First-principles data

Within r2SCAN+rVV10, the (01-1) surface of CdC12N2H10Br2 in P-1, no. 2 (terminated by H over Br, from the bulk band edges) is found to have a VBM depth below vacuum of 6.0 eV.
Within r2SCAN+rVV10, the (101) surface of HgZn2Se3 in Cc (ending in Se over HgZn2Se, from the bulk band edges) is found to have a VBM depth below vacuum of 5.7 eV.
Within r²SCAN, the (010) surface of Sr(N3)2 in Fddd (ending in 2 N over SrN2, from the bulk band edges) is found to have a VBM depth below vacuum of 6.2 eV.
The (101) surface of SrCaZn2F8 in I-4 (ending in SrF over F, from the bulk band edges) was studied in HSE, where its VBM depth below vacuum equals 8.2 eV.
The (001) surface of Ti2Pt2GaSb in I-42d, no. 122 (terminated by Ti2GaSb over 2 Pt, from the bulk band edges) was studied in r²SCAN, where its VBM depth below vacuum equals 4.5 eV.
The (311) surface of spinel CdFe2O4 in Fd-3m, no. 227 (terminated by half a plane of Fe over 2 O, from the bulk band edges) was studied in r2SCAN+U, where its VBM depth below vacuum equals 5.7 eV.
Within HSE, the (110) surface of Ag2SnTe2S in Cmc21, no. 36 (terminated by SnTeS over Ag, from the bulk band edges) is found to have a VBM depth below vacuum of 5.5 eV.
The (111) surface of Ca2ZrS4 in Pbam, no. 55 (terminated by 2 S over Ca, from the bulk band edges) was studied in r²SCAN, where its VBM depth below vacuum equals 5.5 eV.
Within r2SCAN+rVV10, the (10-13) surface of 1T-SnSe2 in P-3m1, no. 164 (terminated by Se over Se, Sn and Se, from the bulk band edges) is found to have a VBM depth below vacuum of 6.5 eV.
Within r²SCAN, the (11-20) surface of BaZn(BO3)F in P-6, no. 174 (terminated by O over BaZnBF, from the bulk band edges) is found to have a VBM depth below vacuum of 6.7 eV.
Within r2SCAN+U, the (001) surface of Ba2CoF6 in I4/mmm (ending in F over Ba, from the bulk band edges) is found to have a VBM depth below vacuum of 5.5 eV.
Within HSE, the (100) surface of Ge5Si11 in Cm, no. 8 (terminated by Ge2Si2 over GeSi3 and GeSi3, from the bulk band edges) is found to have a VBM depth below vacuum of 5.1 eV.